| compound | symmetry | system | theory | remark | result |
|---|---|---|---|---|---|
| hydroxylated α-Al₂O₃(0001) (15.3 bridging OH/nm²) | - | ordered monolayer of the aminosilane C8H21NSi (O-H* + R-SiMe2(NMe2) → O-SiMe2R* + HNMe2, R = butyl), molecular coverage 2.04 nm⁻², 2 per periodic cell | r²SCAN+rVV10 on rev-vdW-DF2 geometries | this kind of calculation missed its lab check; such changes were mostly too negative | work function shift ΔΦ on coating (vacuum-level step, excluding band bending) 0.37 eV |
| ordered Hf₀.₅Zr₀.₅O₂ | Pc | F_O–Va_Zr, polar orthorhombic polymorph, (001) planes occupied alternately by hafnium and zirconium, defect of net charge -3 at the oxygen position 2.04 to 2.16 Å from 2 Zr and 2.13 Å from 1 Hf | DFT (r2SCAN) | - | average partial charge from Bader analysis of 3 oxygen atoms 3.1 Å away from the defect center -1.31 e; Bader charge on a single O atom at 3.3 Å from the defect centre -1.34 e; average partial charge from Bader analysis of 2 oxygen atoms 3.4 Å away from the defect center -1.31 e; Bader charge on a single O atom at 3.5 Å from the defect centre -1.35 e; Bader charge on a single Zr atom at 3.5 Å from the defect centre 2.62 e; Bader charge on a single O atom at 3.7 Å from the defect centre -1.36 e |